First-principles data

a Σ = 3 (111) boundary in copper with one S_Cu per 4× cell at the site of large free volume was studied in LDA (VASP, on a learned potential's structure, mesh ang: 32), where its grain boundary segregation energy per defect equals 0.0600 eV and its grain boundary energy (GBE) equals 0.0700 J/m².
the Cl-doped Ir Σ11(332) grain boundary (loose and tight sites both substituted) was studied in r2SCAN+rVV10 (our DFT code, on a learned potential's structure, mesh ang: 24), where its grain boundary segregation energy per defect equals -2.69 eV.
Within PET-MAD (a learned potential), a (10-11) grain boundary in Ru with C at interstitial sites 1 and 3 is found to have a grain boundary segregation energy per defect of -0.24 eV, a grain boundary energy (GBE) of -0.18 J/m² and a grain boundary excess volume of 1.01 Å.
Within r2SCAN (our DFT code, on a learned potential's structure, grain ang: 14, mesh ang: 32, relaxed ang: 10), the Mo Σ5(210) GB with interstitial O (site 1), interstitial S (site 2) and a vacancy (expanded site) in a 2× supercell is found to have a grain boundary segregation energy per defect of -2.03 eV.